Simulation summary

We ran r2SCAN+D4 on tetragonal Cd6Se5Br2 (space group I-4m2) and found that its formation energy from the elements is -0.80 eV/atom.
When orthorhombic TiHfN (space group Cmmm) is calculated with DFT (r2SCAN), the formation energy from the elements is -1.39 eV/atom.
We ran DFT (r2SCAN) on hexagonal GaBaH5 (space group P63mc) and found that its formation energy from the elements is -0.25 eV/atom.
When tetragonal Cd2HgPt (space group I4/mmm) is calculated with DFT (r2SCAN), the formation energy from the elements is -0.14 eV/atom.